Calculated properties

At the r²SCAN level, an O atom (bonded to 2 In and 1 Ga; 2.32 Å from the defect) at interstitial H (charge +1; as a hydroxyl; nearest metals In at 2.4 Å, In at 2.4 Å, In at 3.0 Å, Ga at 3.1 Å and Ga at 3.1 Å) in amorphous In-Ga oxide (In:Ga = 2:1) (remark: not checked against measurements; a learned potential made the glass; without the cell's charged background, about 0.2 eV higher per unit of positive charge; with the core hole its sign may differ) shows an initial-state contribution to the O 1s binding energy shift from the average over O atoms in the defect-free film of -0.82 eV and a defect-induced initial-state shift in the O 1s binding energy of the same atom of -0.12 eV. According to ωB97X-D3(BJ), the pre-reaction complex of the gas-phase ligand exchange SnCl$_{2}$ + AlH(CH$_{3}$)$_{2}$ → SnHCl + Al(CH$_{3}$)$_{2}$Cl (singlet spin state) has a Sn-Cl bond length (bond that breaks during the reaction) of 2.60 angstrom, a Mayer bond index of the Sn-Cl bond that the reaction cleaves of 0.50, an Al-H bond length (bond that breaks during the reaction) of 1.59 angstrom, a Mayer bond index of the Al-H bond that the reaction cleaves of 0.96, a r(Sn–H) for the bond made in the reaction of 3.21 angstrom and a MBO of the Sn–H bond that forms in the reaction of 0.00. According to optB86b-vdW on r²SCAN geometries, vacancy-mediated Re diffusion in cubic NbC (space group Fm$\bar{3}$m, no. 225) (Nb-substitutional, in a pair with V_Nb, rich limits at Δμ$_{i}$ = 0 or zero vacancy formation energy, whichever is reached first, without other compounds) (remark: the same calculation in r2SCAN missed its lab check; diffusion in real samples may be far faster) has an activation energy of diffusion with equilibrium vacancies, Nb-rich of 7.80 eV and an activation energy of diffusion with equilibrium vacancies, C-rich of 7.68 eV. According to ωB97M-V/C-PCM//B3LYP-D4, the Si–H bond of SiH$_{2}$(GeH$_{3}$)–H, a SiGe cluster model, cleaved by HF with H$_{3}$O⁺ in water (extra explicit H2O: 3, etchant: 1 mol/L, preassociated, pathway: direct, no adduct) (remark: this method missed its lab check; the change with temperature is unreliable) has a log10 of the pseudo-first-order Eyring rate constant per bond in s⁻¹ at 80 °C and 1 mol/L preassociated etchant of -5.0. According to r²SCAN+rVV10, isolated Al_ad on Cu(100) (biaxial tension, ε = 3%) (remark: this method missed its lab check on metal adatoms) has an energy of adsorption from the free atom (negative for stable adsorption) of -3.819 eV. According to harmonic transition-state theory on RPBE//rev-vdW-DF2, EtCp release from Al(N(CH$_{3}$)$_{2}$)2(EtCp)* to Al(N(CH$_{3}$)$_{2}$)2* on RuAl(110) terminated by both Al and Ru, with the EtCp remaining adsorbed as EtCp* (remark: an adsorbate's ring lies on the surface, and has nearly left its metal) has a log10 k$_{f}$(200 °C) in s⁻¹ of 6.6, a log10 k$_{f}$(300 °C) in s⁻¹ of 7.9 and a log10 k$_{f}$(400 °C) in s⁻¹ of 8.8. At the r²SCAN level, hydrogen interstitial (H_i) in amorphous In-Ge oxide with In:Ge = 5:1 (q = +1, H attached to an O that binds In at 2.16 Å, 2.16 Å and 2.44 Å, with the second-nearest O 2.56 Å from H) (remark: a learned potential made the glass; this method's wavenumbers just missed their lab check) shows an O-H stretching vibration wavenumber without anharmonic correction of 3752 cm⁻¹, a length of the O–H bond of 0.965 angstrom and a net charge on H by Bader partitioning of 0.58 e. According to r²SCAN+rVV10, polar orthorhombic (Pca21) ZrO2 with Nd on 6.25% of the cation sites and compensating vacancies on 1.56% of the O sites ((111) film at +2% biaxial strain, one quasi-random Zr30Nd2O63 cell) (remark: not checked against measurements) has a direction-averaged clamped-strain static permittivity of 30.1, an ε$_{zz}$^S (static, z along the film normal) of 28.9, an average high-frequency dielectric constant ε$_{∞}$ of 4.99, a low-frequency dielectric constant along [100], the long axis, at constant strain of 23.0, an ε$_{b}$ at fixed strain (static) of 30.6 and a static k value along the polar c axis at fixed strain of 36.7.